Simulation summary

compound	case	theory	work function [eV]
Sr2PdCuAs4	slab model of the (110) surface, with a thickness of about 8 Å, orientation given in the ordered crystal's own axes	BEEF-vdW	3.97